Calculated properties

Calculations on 2H-SnS2 (space group P-3m1) (+4.5% shear strain between [11-20] and [1-100]) with r²SCAN+D3(BJ) yield an elastic strain energy of 7.281 meV atom⁻¹ and a tangential stress of 2.265 GPa.